GeSi2N4 (space group I-42d), neutral Si-on-Ge antisite, 28-atom cell by r2SCAN -> calculated max. energy gap near EF 3.727 eV, calculated ε(lowest unoccupied) − ε(highest occupied) 3.727 eV
rhombohedral ordered Ga₁.₅Al₀.₅O₃ (space group R3) by PBEsol -> bulk modulus K 225 GPa
monoclinic Ge₂BiSbTe₅ (space group Cm), (010) surface plane, d_slab = 9.2 Å by HSE06 (remark: doubtful: the step to a band edge, which was taken from another method's bands, may not hold here) -> calculated VBM–CBM gap 0.29 eV
tetragonal WGeSi (space group I4mm) by PBE -> electronic DOS in a window of about ±0.2 eV centered on the Fermi energy 0.177 states/eV per atom, Fermi velocity averaged over the Fermi surface 4.777 10⁵ m/s